zinc blende polymorph of Al0.67Sc0.33N with an anion-site P fraction of 4.17%, 0 GPa, Al32Sc16P2N46 quasirandom supercell, single configuration; r2SCAN+rVV10; effective coordination number around P 4.0; average bond length of P 2.274 angstrom